DFT results

ErCu2In [Fm-3m, cubic]; DFT-HSE06; average DOS within approximately ±0.2 eV of the Fermi level: 0.262 states/eV per atom; spin polarization P close to the Fermi level: -4.53 %; max. atomic spin moment m_s: 3.029 μB
HfTaAg [P4/nmm, tetragonal], (110) surface, 14.4 Å thin film; DFT-r2SCAN; average DOS within approximately ±0.2 eV of the Fermi level: 0.838 states/eV per atom